[r²SCAN] monoclinic ScZr2Au6 [C2/m]: shortest interatomic distance d_min = 2.868 Å
[GGA-PBEsol] L12-ordered Fe3Pt, vanadium substituting for Pt, substituted fraction x = 1/8 (remark: doubtful): density of states within about 0.4 eV of the Fermi energy = 1.259 states/eV per atom, spin polarization P close to the Fermi level = -23.29 %, cell spin magnetic moment = 59.77 μ_B, largest local magnetic moment (spin contribution) = 2.545 μ_B
[r²SCAN] trigonal Na2RhF6 [P-31m]: largest local magnetic moment (spin contribution) = 0.738 μ_B
[HSE] monoclinic ordered In0.125Ga0.875As0.0625P0.9375 [Pm]: a = 7.831 Å, unit cell dimension b = 7.831 Å, c lattice constant = 11.06 Å
[HSE] monoclinic Ba2In2Bi2P [C2/m], (010) slab, film thickness 6.5 Å: WF = 3.71 eV
[MACE-MPA-0 (machine-learned potential)] monoclinic Pd3Sn4 [C2/m]: volume per atom = 22.1 Å³ per atom
[r²SCAN] tetragonal WIr [P4/mmm], (110) slab, film thickness 5.8 Å: density of states within about 0.2 eV of the Fermi energy = 0.907 states/eV per atom
[GGA-PBEsol] SrAuAs [P-6m2], neutral As interstitial, 36-atom cell: density of states within about 0.4 eV of the Fermi energy = 0.175 states/eV per atom
[optB88-vdW] orthorhombic Ca4MgTe4S [Immm]: computed Eg = 1.97 eV
[r2SCAN+rVV10] orthorhombic PbBrI [Pnma], (110) slab, film thickness 10.0 Å: computed Eg = 3.01 eV
[rVV10] monoclinic VPtSe3Te [Pm], two-dimensional crystal, 1 monolayer: E_f = -0.30 eV per atom
[r2SCAN+SOC] tetragonal Hf2NiZnN [P4/nmm], (100) slab, film thickness 10.2 Å: density of states within about 0.2 eV of the Fermi energy = 0.487 states/eV per atom
[PET-MAD-S 1.6+D3(BJ) (machine-learned potential)] CaYAgS3 [P21/m], neutral Ca-on-Y antisite, 24-atom cell, from the pure elements: formation enthalpy = 1.72 eV
[optB88-vdW] Hf4CN [I41md], (110) surface, 8.0 Å film (remark: doubtful: it includes the strain energy of another functional's geometry): surface formation energy = 2.66 J/m²
[HSE] GaAlPSb [P-4m2], S substituting for P (next to 4 Al), 1 in 8: computed maximum bandgap in the neighbourhood of the Fermi energy = 0.773 eV, computed gap between the highest occupied and lowest unoccupied levels = 0.000 eV
[HSE] LaY3In2, (110) slab, approximately 9 Å in thickness, {10-10}-oriented in the parent hexagonal frame, aluminum in place of the outermost indium: WF = 3.48 eV